Calculated properties

crystal  symmetry  system  method  remark  result
MgAl2O4 spinel  -  Re-on-Mg substitution  DFT (r2SCAN)  this charge state isn't settled  minimum Re–O interatomic distance in charge state +1 2.00 Å; off-center distance of the Re dopant, charge state +1 0.01 Å; minimum Re–O interatomic distance in charge state 0 2.08 Å; off-center distance of the Re dopant, charge state 0 0.01 Å; minimum Re–O interatomic distance in charge state -1 1.94 Å; off-center distance of the Re dopant, charge state -1 0.49 Å
rhombohedral ZnInGaO4  R3m  Re-on-Zn substitution  DD-RSH-CAM  this charge state isn't settled  minimum Re–O interatomic distance in charge state +5 1.71 Å; off-center distance of the Re dopant, charge state +5 0.03 Å; minimum Re–O interatomic distance in charge state +4 1.74 Å; off-center distance of the Re dopant, charge state +4 0.07 Å; minimum Re–O interatomic distance in charge state +3 1.83 Å; off-center distance of the Re dopant, charge state +3 0.14 Å